Computed values

When NaY3SiS7 (P63) is calculated with r2SCAN+rVV10, the net magnetization is 0.0 μB per atom. When MgHgSn (P4mm) is calculated with r2SCAN meta-GGA, the net magnetization is 0.0 μB per atom.